Simulation summary

## TiPtSe4 [P-3m1], Sb substituting for Pt, 1 in 6
r²SCAN+D3(BJ)-ATM results
remark: doubtful: the average over energy may be far from the value at the Fermi level itself, and can even change the other way
density of states within about 0.4 eV of the Fermi level: 0.272 states/eV per atom

## Mo₂CrN₃ [P6̄m2], Sb substituting for Mo, dopant: Sb, 25%
DFT-r2SCAN results
density of states within about 0.4 eV of the Fermi level: 0.521 states/eV per atom

## Ag₅HgSn₂ [Pm]
DFT-PBEsol results
density of states within about 0.4 eV of the Fermi level: 0.260 states/eV per atom

## Ti [Fm3̄m], neutral B interstitial, 27 atoms/cell
BLYP results
density of states within about 0.4 eV of the Fermi level: 1.573 states/eV per atom